DFT-PBEsol gives the neutral Ni vacancy in marcasite-type nickel diantimonide (24-atom simulation cell) a density of electronic states g(E) within roughly 0.4 eV on either side of the Fermi level of 0.453 states/eV per atom.